α-quartz SiO2 (P3_221, no. 154), Ag_Si center, charge +1, spin 1, about C1 symmetry, nucleus: Si with 4 O at 1.59 to 1.70 Å, 1.7 Å from the atom with the most spin, mean of 2 alike / DD-PBE0 on HSE06 geometries (remark: a lower, rearranged state exists; may be spin-contaminated) / net spin on the atom (in its Voronoi cell) -0.007 electrons
indium gallium oxide (amorphous, 1 In per 1 Ga), O atom (neighbours Ga at 2.00 Å (which has 6 O), Ga at 2.01 Å (5 O), In at 2.09 Å (4 O), In at 2.36 Å (6 O)), non-defective cell, melt-quench realization 6 / r2SCAN ΔSCF (remark: not checked against measurements; a learned potential made the glass) / core-level O 1s binding-energy shift (relative to its element's mean in the defect-free film) -0.01 eV
monoclinic ZrO2, N_O–Nb_Zr, charge +1, spin 1/2, on the O site with 3 Zr at a mean 2.09 Å, about C1 symmetry, nucleus: O with 1 Nb at 1.91 Å and 2 Zr at 2.18 to 2.26 Å, 2.66 Å from the atom with the most spin / r2SCAN on HSE06 geometries (remark: this charge is never the stable one) / net spin on the atom (in its Voronoi cell) 0.070 electrons
β-SiC, B_Si–C_Si, lowest-energy configuration for each charge state / r²SCAN (remark: not checked against measurements) / relaxation volume (charge 0) -13.4 Å³ / slope of the formation energy with tensile biaxial strain in the (001) plane (charge 0, minimum over orientations) 216 meV/% / slope of the formation energy with tensile biaxial strain in the (001) plane (charge 0, maximum over orientations) 275 meV/% / slope of the formation energy with tensile strain under uniaxial stress along [110] (charge 0, minimum over orientations) 71 meV/% / slope of the formation energy with tensile strain under uniaxial stress along [110] (charge 0, maximum over orientations) 176 meV/%
Co on the Ni sublattice at the Σ7 (321)[-111] symmetric tilt GB of CsCl-ordered NiAl, Ni substitutional site, 3.5 Å off the boundary plane, 1 solute/0.92 nm² / r²SCAN (remark: not checked against measurements) / segregation energy from a substitutional site in bulk NiAl (negative if bound) -0.01 eV
zinc-blende AlAs (F-43m), Si on Al's site next to Si on Al's site, charge 0, Cs symmetry, local vibrational mode: the highest of 6 found about its light atoms / RPBE at r2SCAN's lattice (remark: the defect has a further local mode, which wasn't calculated; may lie within the host's longitudinal optical band) / harmonic wavenumber (64-site cell, one k-point) 404 cm-1
α-Al2O3 (R-3c, no. 167), Ca_Al–F_O, charge +2, spin 1, about C1 symmetry, nucleus: O with 4 Al at 1.88 to 2.13 Å and 1 O at 2.14 Å, 7.11 Å from the atom with the most spin / HSE / isotropic ¹⁷O hyperfine coupling a -28.6 MHz / axial ¹⁷O hyperfine coupling b (A∥ = a + 2b) -39.6 MHz / quadrupole coupling eQVzz/h of ¹⁷O -8.40 MHz / field-gradient asymmetry η 0.41 / net spin on the atom (in its Voronoi cell) 0.481 electrons / net s spin on the atom (in its PAW sphere) 0.010 electrons
amorphous indium gallium zinc oxide with an atomic ratio of In:Ga:Zn = 10:1:1, In atom (bonded to 4 O and 1 H; to 5 O without the defect; 1.93 Å from the defect) at an O vacancy holding two H (charge +2; as one H on metal and a hydroxyl; the missing O was bonded to 2 In and 1 Ga; nearest metals Ga at 1.8 Å, In at 2.0 Å, In at 2.3 Å, In at 3.2 Å and In at 3.5 Å) / r²SCAN (remark: such values missed their lab check, which had only other elements; a learned potential made the glass) / quadrupole coupling C_Q of ¹¹⁵In 206 MHz / field-gradient asymmetry η 0.83
polar orthorhombic (Pca21) HfO2 with La on 12.5% of the cation sites and compensating vacancies on 3.12% of the O sites, with the dopants clustered on neighbouring sites, stress-free, Hf28La4O62 cell, uniform polarization reversal through the tetragonal structure / r2SCAN+rVV10 (remark: the polar phase is strongly distorted) / mean travel of the anions relative to the cations 0.432 Å / effective charge of an anion over its travel -2.01 e
the aqueous cleavage of the Si-N bond of Si(NH2)2(OH)-NHSiH3 (a cluster model of silicon nitride) by HF with acetic acid, 3 further explicit waters, etchant at 1 mol/L, its parts already together, associative path / r2SCAN-D4/SMD//B3LYP-D4 (remark: this method missed its lab check; probably overstates the barrier, as another protonated group would leave first; ωB97M-V's Si-N barriers are far below those from measured etch rates) / Gibbs energy barrier at 25 °C (largest rise from the reactants or any minimum reached first) 22.3 kJ/mol / log10 of the Eyring rate per bond in s⁻¹ (25 °C, 1 mol/L of preassociated etchant) 8.9
aqueous [Cu(HO2)(H2O)5]²⁺ ion, octahedral, triplet, ligand bound by 1 OH, protonated at coordinated O; ligand, in any protonation state: peroxide / B3LYP-D4/C-PCM with no outer waters (remark: a ligand is largely a radical, so the oxidation state is only formal) / O-H bond length of the most positive H 0.985 Å / zero-point energy 365.5 kJ/mol / coordination number of Cu 6
H_i in a-InGaSnZnO (In:Ga:Sn:Zn = 2:1:1:2), 145-atom supercell, sample 2, EF at the CBM, referenced to ½H2 / r²SCAN (remark: a learned potential made the glass; not checked against measurements) / formation energy at the most stable site (charge +1) -1.29 eV / formation energy at the most stable site (charge -1, counting only the hydride at -1) 1.45 eV
hydroxylated m-HfO2(001) slab with 7.6 bridge-bonded OH per nm² of surface, surface Hf atom (bonded to 7 O; 1.3 Å below the adsorbate-free surface's top heavy atom) beside reacted XeF2 (split into Xe (with no bond to the surface) and 2 × F (on Hf)), adsorbed at a surface density of 0.95 × 10¹⁴ per cm² / PBEsol ΔSCF on r2SCAN+rVV10 geometries (remark: its lab check passed, but had no case like this; its calibration, in a metal, may not carry over; other products may be lower; less sure for a transition metal in a compound) / core-level Hf 4f7/2 binding energy (from the vacuum level of the adsorbate-free surface, calibrated to one measured line) 21.32 eV
ZrN (Fm-3m, no. 225), relaxed [100] tensile loading at a fixed hydrostatic pressure of −2 GPa, stress and strain measured from equilibrium at that pressure / r²SCAN (remark: past the first instability in r2SCAN) / stiffness of the softest long-wavelength acoustic wave (at 10% tensile strain) 63.5 GPa
HfO2 + 6.25 at.% Nd (cation basis), orthorhombic Pbca, antipolar, with 1.56% of O sites empty to balance the dopant charge, in-plane lattice fixed to the polar phase's (001) plane at -2% biaxial strain, most stable orientation of this phase, one Hf30Nd2O63 special quasirandom structure / HSE06 on r2SCAN+rVV10 geometries (remark: not checked against measurements) / energy relative to the polar Pca21 film -47.2 meV per formula unit
the reaction RuCl2(CO)3* → RuCl2(CO)2* + CO* on Ru(0001) precovered with 13.8 Al per nm², 1.02 nm² cell / r2SCAN+rVV10//rev-vdW-DF2 (remark: the same calculation in rev-vdW-DF2 missed its lab check on clean surfaces' barriers; the surface itself rearranges; only an estimate, as no saddle converged) / energy of the transition state relative to the gas-phase reactant -2.56 eV / energy of the transition state less that on the clean surface, both relative to the gas 2.66 eV
normal Si–O bond near the interface of SiO2 with the polar faces of GaN, 1.3 Å into the amorphous SiO2 from interface 1, the Ga face, (0001), of GaN against SiO2, total charge 0, reaction: Si-O + NH3 → Si-NH2 + H-O / r2SCAN+rVV10 (remark: one path at one site in one model; not checked against measurements) / energy of the initial state relative to the neutral site alone and NH3 in the gas -1.84 eV / energy of the transition state relative to the neutral site alone and NH3 in the gas 1.52 eV / energy of the final state relative to the neutral site alone and NH3 in the gas -1.47 eV
cubic Sc2O3 (Ia-3, no. 206), Zr_Sc center, charge -1, on the Sc site with 6 O at 2.08 to 2.16 Å, atom: Sc with 6 O at 2.06 to 2.36 Å, 3.4 Å from the defect / r²SCAN / Bader charge of Sc (ground state) 1.92 e / change in the Bader charge of Sc (from the perfect crystal) -0.15 e
amorphous Ga-Zn oxide (Ga:Zn = 2:1), H atom (of a hydroxyl; nearest O at 0.998 and 1.78 Å; its O has Ga at 1.88 Å (which has 4 O), Ga at 1.89 Å (4 O)) at an O vacancy holding two H (charge +2; as one H on metal and a hydroxyl; the missing O was bonded to 2 Ga and 2 Zn; nearest metals Ga at 1.9 Å, Zn at 1.9 Å, Ga at 2.4 Å, Zn at 2.5 Å and Zn at 3.3 Å) / HSE06 on r2SCAN geometries (remark: such values missed their lab check, which had only other elements; a learned potential made the glass) / quadrupole coupling C_Q of ²H 0.200 MHz / field-gradient asymmetry η 0.10
zinc-blende GaAs (F-43m), Os on Ga's site, in its lowest form at each charge / DD-r2SCAN (remark: the spin is unsure) / lowest principal value of the elastic dipole (positive if it expands the crystal) (charge -1, Fermi level at the valence band top) -4.4 eV / middle principal value of the elastic dipole (positive if it expands the crystal) (charge -1, Fermi level at the valence band top) 1.6 eV / highest principal value of the elastic dipole (positive if it expands the crystal) (charge -1, Fermi level at the valence band top) 1.6 eV
Si(100)-p(2×2) buckled-dimer surface, adsorbate-free, reaction SiH2I2 → SiH2I* + I* (dissociative adsorption), cell area 1.18 nm² / r2SCAN+rVV10 / change in the cell's outward dipole (with the products adsorbed, from the surface before the step) 0.26 e Å
gallium zinc oxide (amorphous, 1 Ga per 5 Zn), O atom (neighbours Ga at 1.91 Å (which has 4 O), Zn at 1.96 Å (4 O), Zn at 1.98 Å (3 O), Zn at 1.98 Å (3 O); 2.64 Å from the defect) at an O vacancy holding one H (charge +1; as H on metal; the missing O was bonded to 5 Zn; nearest metals Zn at 2.1 Å, Zn at 2.1 Å, Zn at 2.4 Å, Zn at 2.4 Å and Zn at 2.8 Å) / HSE06 ΔSCF on r2SCAN geometries (remark: not checked against measurements; a learned potential made the glass; without the cell's charged background, about 0.2 eV higher per unit of positive charge) / core-level O 1s binding-energy shift (relative to its element's mean in the defect-free film) 0.82 eV
Ni (Fm-3m), free-standing 2.94 nm thick (100) film, 17 atomic layers, 300 K, current along [001] / r2SCAN on rescaled PBEsol geometries (remark: not checked against measurements) / ballistic conductance per width 58.8 G₀/nm / ballistic conductance per cross-sectional area 1.54 ×10¹⁵ S/m² / ratio to the bulk's ballistic conductance per area 0.916 / ratio to the bulk's conductivity (at the same constant relaxation time) 0.875 / share of the ballistic conductance in the majority spin channel 33 %
beta-Ga2O3 (C2/m), Hf on Ga's site next to Zn on Ga's site, charge +1, spin 1/2, on the Ga site with 4 O at a mean 1.84 Å and the Ga site with 6 O at a mean 2.00 Å, about C1 symmetry, nucleus: Ga with 4 O at 1.82 to 1.87 Å, 3.19 Å from the atom with the most spin / DD-PBE0 on HSE06 geometries (remark: the isotropic part lacks core polarization) / isotropic ⁶⁹Ga hyperfine coupling a -28.0 MHz / axial ⁶⁹Ga hyperfine coupling b (A∥ = a + 2b) 0.60 MHz